{"formula": "Ir9FeSn8", "sg": "Cm", "case": "far pair", "xc": "LDA", "electronic density of states near the Fermi level (within about 0.4 eV) [states/eV per atom]": 0.533, "degree of spin polarisation around EF [%]": -3.14, "total spin moment per cell [μ_B]": 7.498, "highest spin magnetic moment among all atomic sites [μ_B]": 2.906}
{"formula": "CoSe", "sg": "R3m", "case": "P substituting for Se, 1 in 15", "xc": "HSE06", "electronic density of states near the Fermi level (within about 0.4 eV) [states/eV per atom]": 0.312}
{"formula": "Sr₂WAgO₆", "sg": "C2/m, No. 12", "case": "neutral O vacancy (VO) (next to 1 W), periodic cell with 30 atoms", "xc": "r2SCAN", "electronic density of states near the Fermi level (within about 0.4 eV) [states/eV per atom]": 0.130}
{"formula": "CaYRh₂", "sg": "P4/mmm, No. 123", "xc": "r2SCAN", "electronic density of states near the Fermi level (within about 0.4 eV) [states/eV per atom]": 0.412}
{"formula": "Zr₅AlC₂", "sg": "P6̄m2, No. 187", "case": "neutral Al vacancy (VAl), periodic cell with 32 atoms", "xc": "r2SCAN", "electronic density of states near the Fermi level (within about 0.4 eV) [states/eV per atom]": 0.564}
{"formula": "Nb₄C₂SiSn", "sg": "P6̄m2, No. 187", "case": "neutral Si-on-Sn antisite defect (SiSn), periodic cell with 32 atoms", "xc": "WC", "electronic density of states near the Fermi level (within about 0.4 eV) [states/eV per atom]": 0.473}
{"formula": "HfZrAu₂Ge₄", "sg": "P4mm, No. 99", "case": "neutral Au-on-Hf antisite defect (AuHf), periodic cell with 32 atoms", "xc": "r2SCAN+SOC", "electronic density of states near the Fermi level (within about 0.4 eV) [states/eV per atom]": 0.382}
{"formula": "pyrite-type IrO₂", "case": "As at the O position (AsO), on 1 of 16 sublattice sites", "xc": "PBEsol", "electronic density of states near the Fermi level (within about 0.4 eV) [states/eV per atom]": 0.588}
{"formula": "LaScGa₂", "sg": "Fm3̄m, No. 225", "case": "neutral Sc-on-La antisite defect (ScLa), periodic cell with 32 atoms", "xc": "PBEsol", "electronic density of states near the Fermi level (within about 0.4 eV) [states/eV per atom]": 0.626}
{"formula": "CaTi₄O₈", "sg": "R3̄m, No. 166", "xc": "HSE06", "electronic density of states near the Fermi level (within about 0.4 eV) [states/eV per atom]": 0.276}
{"formula": "La₂AgZn₄Ge₃", "sg": "C222, No. 21", "xc": "TM", "electronic density of states near the Fermi level (within about 0.4 eV) [states/eV per atom]": 0.298}
{"formula": "Y₂PtAl₆Ge₄", "sg": "R3̄m, No. 166", "case": "neutral Pt-on-Ge antisite defect (PtGe) (7-fold site), periodic cell with 52 atoms", "xc": "r2SCAN", "electronic density of states near the Fermi level (within about 0.4 eV) [states/eV per atom]": 0.232}